With r2SCAN+D3(BJ), we obtain for a free-standing 2D crystal of BiSbSeTe<sub>2</sub> (space group P2/m) (2 layers) a cleavage energy of 0.31 J/m².